Within revPBE, P replacing Ge (PGe) in ordered Si0.75Ge0.25 (Imm2, orthorhombic) (substitution level 1/8) is found to have a computed HOMO-LUMO gap of 0.000 eV.
TiPbSb2 (R3m, rhombohedral) was studied in PBE, where its computed HOMO-LUMO gap equals 0.000 eV.
Within PBEsol, Ge substituting for As in In4As3P (P-43m) (1 in 12) is found to have a computed HOMO-LUMO gap of 0.000 eV.
In substituting for Ge (site 1 of 3) in Ge3Si (P-6m2) (1 in 24) was studied in revTPSS, where its computed HOMO-LUMO gap equals 0.000 eV.
Within PBE0@PBE, a neutral vacant Si site (VSi) (site 1 of 2) in HfGe2Si3N8 (C2, monoclinic) (28 atoms per supercell) is found to have a computed HOMO-LUMO gap of 2.563 eV.
Vanadium replacing Ta in NbTa2N3 (R32, rhombohedral) (substitution level 1/8) was studied in LDA, where its computed HOMO-LUMO gap equals 0.000 eV.
zinc blende gallium antimonide (F-43m, cubic) was studied in r2SCAN, where its computed HOMO-LUMO gap equals 0.096 eV.
A neutral vacant S site (VS) (site 2 of 2) in PbBaS2O8 (Pmc21, orthorhombic) (24 atoms per supercell) was studied in PBE0@PBE, where its computed HOMO-LUMO gap equals 2.282 eV, its total spin magnetic moment of the cell equals 2 μB and its largest on-site spin moment equals 0.599 μB.
Bi substituting for W (site 2 of 4) in W4S7Te (P3m1) (25% Bi) was studied in r2SCAN, where its computed HOMO-LUMO gap equals 0.000 eV.
Within PBE, Cd substituting for Al in GaAlAsSb (P3m1) (1 in 9) is found to have a computed HOMO-LUMO gap of 0.000 eV.
Within PBEsol, a neutral Li interstitial in In3GaN4 (R3m) (32-atom cell) is found to have a computed HOMO-LUMO gap of 0.000 eV.
Within MS2, a neutral Mo vacancy in 2H-MoTe2 (P63/mmc) (24-atom cell) is found to have a computed HOMO-LUMO gap of 0.000 eV.
Ni replacing Zn (NiZn) in ordered Mg0.5Zn0.5O (R3m, rhombohedral) (substitution level 1/7) was studied in HSE03, where its computed HOMO-LUMO gap equals 2.618 eV, its total spin magnetic moment of the cell equals 2 μB and its largest on-site spin moment equals 1.737 μB.
A neutral Pb-on-Cd antisite in Pb3CdSSe3 (R3m) (32-atom cell) was studied in WC, where its computed HOMO-LUMO gap equals 0.173 eV.
Within PBE, a neutral Li-on-Nb antisite (LiNb) in LiNbO2 (lithium niobite) (P63/mmc, hexagonal) (32 atoms per supercell) is found to have a computed HOMO-LUMO gap of 0.000 eV.
Ga substituting for In (site 4 of 6) in In6N5P (Cm) (1 in 18) was studied in LDA, where its computed HOMO-LUMO gap equals 0.000 eV.